Computed values

MgZnGa2Al2O8 (Imm2); r2SCAN; threshold energy for strong absorption (10 per micrometer): 5.354 eV; reflectance at 589 nm: 8.488 %; optical constant n at 589 nm: 1.822; extinction coefficient k at 589 nm: 0.000; optical constant n at 193 nm: 2.041; extinction coefficient k at 193 nm: 0.275